Task: estimate the rev-vdW-DF2//r2SCAN+rVV10 result for the removal of one surface atom as CH2(g) on originally adsorbate-free diamond(100) with rows of non-buckled dimers in 2×1 order, with 11.9 H nm⁻² added by adsorption (1.01 nm² supercell) (remark: not checked against measurements; an upper bound; r2SCAN+rVV10's magnetism here may be an artefact).
Answer: removal energy at the easiest site found, with any ligands taken from the surface 10.17 eV

Task: estimate the rev-vdW-DF2//r2SCAN+rVV10 result for the removal of one surface atom as GaF3(g) on reconstructed clean β-Ga2O3(010) surface after adsorption of 10.2 HF molecules per nm² (1.37 nm² supercell) (remark: not checked against measurements; a rebuilt layer, which a real surface needn't reach; an upper bound).
Answer: removal energy at the easiest site found, with any ligands taken from the surface 4.26 eV

Task: estimate the rev-vdW-DF2//r2SCAN+rVV10 result for the removal of one surface atom as AsCl3(g) on clean GaAs(110) surface after uptake of 8.9 Cl atoms/nm² (1.35 nm² supercell) (remark: not checked against measurements; a rebuilt layer, which a real surface needn't reach; an upper bound).
Answer: removal energy at the easiest site found, with any ligands taken from the surface 3.01 eV

Task: estimate the rev-vdW-DF2//r2SCAN+rVV10 result for the removal of one surface atom as PH3(g) on clean InP(110) surface after uptake of 4.1 H atoms/nm² (1.47 nm² supercell) (remark: not checked against measurements; an upper bound).
Answer: removal energy at the easiest site found, with any ligands taken from the surface 0.99 eV

Q: What does RPBE//r2SCAN+rVV10 give for the removal of one surface atom as ZnBr2(g) on HBr/wz-ZnO(10-10) adsorption system (6.0 molecules nm⁻², initially bare surface) (1.34 nm² supercell) (remark: not checked against measurements; a rebuilt layer, which a real surface needn't reach; an upper bound)?
A: The removal energy at the easiest site found, with any ligands taken from the surface is -0.12 eV.

Q: What does RPBE//r2SCAN+rVV10 give for the removal of one surface atom as HfF4(g) on rearranged form of bare monoclinic HfO2(001), after adsorbing 17.1 HF per nm² (1.05 nm² cell) (remark: not checked against measurements; a rebuilt layer, which a real surface needn't reach; an upper bound)?
A: The removal energy at the easiest site found, with any ligands taken from the surface is 1.16 eV.

Task: estimate the r2SCAN+rVV10 result for the removal of one surface atom as GeF2(g) on bare buckled-dimer Ge(100), p(2×2) cell, following fluorine adsorption to 15.6 × 10¹⁴ cm⁻² (1.28 nm² supercell) (remark: not checked against measurements; a rebuilt layer, which a real surface needn't reach; an upper bound).
Answer: removal energy at the easiest site found, with any ligands taken from the surface 1.79 eV

Task: estimate the rev-vdW-DF2//r2SCAN+rVV10 result for the removal of one surface atom as CuH(g) on initially bare Cu(110), after adsorbing 16.7 H per nm² (0.72 nm² cell) (remark: not checked against measurements; a rebuilt layer, which a real surface needn't reach; an upper bound).
Answer: removal energy at the easiest site found, with any ligands taken from the surface 2.84 eV